Formula; Space group; Functional; Result; experimental value
LaYb2N3; P6_3/mmc; r2SCAN; "density 9.79 g/cc; formation energy with respect to competing phases 77 meV/atom; energy of cohesion 5.20 eV atom⁻¹; total DOS at the Fermi energy 0.28 per eV per atom"; -
Cs2CuO2; P6/mmm; r²SCAN+U+rVV10; "density 3.96 g/cc; formation energy with respect to competing phases 296 meV/atom; total DOS at the Fermi energy 0.06 per eV per atom"; -
Ni2AlB3; P6_3/mmc; r2SCAN; "density 5.42 g/cc; energy of cohesion 5.17 eV atom⁻¹; total DOS at the Fermi energy 0.204 per eV per atom"; -
Be4SiO3N2; Cmc2_1; r2SCAN; "density 3.07 g/cc; formation energy with respect to competing phases 35 meV/atom; energy of cohesion 6.11 eV atom⁻¹"; -
CdGe2VO6; R3; r²SCAN+U; "density 6.26 g/cc; formation energy with respect to competing phases 71 meV/atom"; -
h-BN; P63/mmc; r²SCAN+rVV10; "density 2.34 g/cc; energy of cohesion 6.94 eV atom⁻¹"; density 2.27 g/cm³ (h-BN), cohesive energy 6.6 eV per atom (hexagonal)
LaNbO3; Pma2; r2SCAN; "density 6.56 g/cc; energy of cohesion 7.01 eV atom⁻¹"; -
double perovskite Ba2GdRuO6; -; r2SCAN; "density 7.02 g/cc; energy of cohesion 5.85 eV atom⁻¹"; -
Ba3O2(O2); P6_3/mmc; r2SCAN; "density 4.89 g/cc; formation energy with respect to competing phases 81 meV/atom; energy of cohesion 4.89 eV atom⁻¹"; -
ordered Cs0.8Rb0.2Au; Cmcm; r2SCAN; "density 6.77 g/cc; formation energy with respect to competing phases 1 meV/atom; energy of cohesion 2.41 eV atom⁻¹"; -
NiSnSb2; Immm; r2SCAN; "density 7.32 g/cc; formation energy with respect to competing phases 39 meV/atom; energy of cohesion 3.36 eV atom⁻¹; total DOS at the Fermi energy 0.36 per eV per atom"; -
AuBe; P2_13; r2SCAN; "density 13.29 g/cc; formation energy with respect to competing phases -10 meV/atom; energy of cohesion 3.74 eV atom⁻¹; total DOS at the Fermi energy 0.27 per eV per atom"; -
IrCuSi2; C2/m; r2SCAN; "density 9.18 g/cc; formation energy with respect to competing phases 81 meV/atom; energy of cohesion 5.48 eV atom⁻¹; total DOS at the Fermi energy 0.19 per eV per atom"; -
HoMnPS; P3m1; r²SCAN+rVV10; "density 5.44 g/cc; formation energy with respect to competing phases 68 meV/atom"; -
Ti4N; Cmmm; r2SCAN; "density 4.68 g/cc; formation energy with respect to competing phases 32 meV/atom; energy of cohesion 5.55 eV atom⁻¹; total DOS at the Fermi energy 0.51 per eV per atom"; -
Ho2Ir6B; Fm-3m; r2SCAN; "density 18.18 g/cc; total DOS at the Fermi energy 0.395 per eV per atom"; -
HfIrSiTe6; P312; r²SCAN+rVV10; "density 7.58 g/cc; formation energy with respect to competing phases 181 meV/atom; energy of cohesion 4.13 eV atom⁻¹; total DOS at the Fermi energy 0.52 per eV per atom"; -
Mo2SbO6; P4_2/mnm; r²SCAN+U; "density 6.40 g/cc; formation energy with respect to competing phases -7 meV/atom"; -
LaCu3AlTc3O12; P2/c; r²SCAN+U; "density 6.71 g/cc; formation energy with respect to competing phases 4 meV/atom"; -
V3Se5; P6_3/mmc; r²SCAN+rVV10; "density 5.65 g/cc; formation energy with respect to competing phases 128 meV/atom; energy of cohesion 4.37 eV atom⁻¹; total DOS at the Fermi energy 0.45 per eV per atom"; -
ZnWSiN4; Pc; r2SCAN; "density 6.06 g/cc; formation energy with respect to competing phases 145 meV/atom; energy of cohesion 5.36 eV atom⁻¹"; -
SrZr2O5; Cmcm; r2SCAN; "density 4.66 g/cc; formation energy with respect to competing phases 116 meV/atom; energy of cohesion 6.96 eV atom⁻¹"; -
SrCuGaP2; P2_1/c; r2SCAN; "density 4.88 g/cc; energy of cohesion 3.80 eV atom⁻¹"; -
ScInTe2; R-3m; r²SCAN+rVV10; "density 5.72 g/cc; formation energy with respect to competing phases 21 meV/atom; energy of cohesion 3.96 eV atom⁻¹; total DOS at the Fermi energy 0.13 per eV per atom"; -